Pt2CuAl (P4/mmm)
functional: rev-vdW-DF2
density of states within about 0.4 eV of the Fermi level: 0.217 states/eV per atom

TaNiB4 (Cmmm)
functional: WC
density of states within about 0.4 eV of the Fermi level: 0.348 states/eV per atom

Pt$_{4}$Ge (Cmmm)
functional: r²SCAN+SOC
density of states within about 0.4 eV of the Fermi level: 0.571 states/eV per atom

Ca$_{3}$W$_{2}$N$_{6}$ (I4/mmm), -3.6% biaxial strain in the (001) plane
functional: hybrid DFT (HSE06)
density of states within about 0.4 eV of the Fermi level: 0.059 states/eV per atom
energy relative to the unstrained cell: 41.31 meV/atom
mean in-plane stress, positive in tension: -13.87 GPa

B2 CoAl
functional: PBEsol+SOC
density of states within about 0.4 eV of the Fermi level: 0.502 states/eV per atom

HfNb$_{2}$Au$_{9}$ (P-3m1), on the lattice of Nb2VAu9
functional: rVV10
remark: doubtful: a missing or small moment may come from starting with too little spin, or none
density of states within about 0.4 eV of the Fermi level: 1.419 states/eV per atom

L12 Pt$_{3}$Cu
functional: optPBE-vdW
remark: doubtful
density of states within about 0.4 eV of the Fermi level: 0.894 states/eV per atom

La3YSb2Se2 (Pm)
functional: DFT (r2SCAN)
density of states within about 0.4 eV of the Fermi level: 0.432 states/eV per atom
highest zone-centre vibration of the computed cell: 166.4 cm⁻¹
energy of mixing from La2SbSe and Y2SbSe in the R-3m structure: 9.893 meV/atom

Ta2ZrCN2 (Pm)
functional: rMS-RPBEl
density of states within about 0.4 eV of the Fermi level: 0.437 states/eV per atom

Ba2F5 (Ibam)
functional: r²SCAN+SOC
density of states within about 0.4 eV of the Fermi level: 0.990 states/eV per atom

La$_{6}$Zn$_{4}$AlSi (I4/mmm)
functional: AM05
density of states within about 0.4 eV of the Fermi level: 0.832 states/eV per atom

La$_{6}$As$_{3}$P (Cm)
functional: hybrid DFT (HSE06)
density of states within about 0.4 eV of the Fermi level: 0.553 states/eV per atom
energy of mixing from La3P2 and La3As2 in the P-3m1 structure: 1.688 meV/atom